Simulation summary

At the r²SCAN level, NO2YZr (I2_12_12_1) (at 12 GPa) shows a volume of 12.6 Å³/atom.